Calculated properties

Task: estimate the r²SCAN+SOC result for V2NbGe2 (P4/mbm).
Answer: calculated electronic band gap 0.0 eV